With r2SCAN+rVV10, we obtain for the band of the Si-O stretch of OH bonded to Si (mixed with the motion of the slab's own bonds; 3 modes per cell) at the reacting site after the step O-HfCl3* + HCOOH → O-HfCl2(O2CH)* + HCl (earlier: HfCl4 binds at O-H and loses Cl as HCl) on hydroxylated α-cristobalite SiO2(101) (single silanols, 4.9 OH/nm²) (cell area 1.6 nm²) (remark: such values missed their lab check in r2SCAN+rVV10; the product may have lower forms) a harmonic vibrational frequency (intensity-weighted average) of 960 cm^-1 and a harmonic wavenumber after deuteration (H → D) of 947 cm^-1.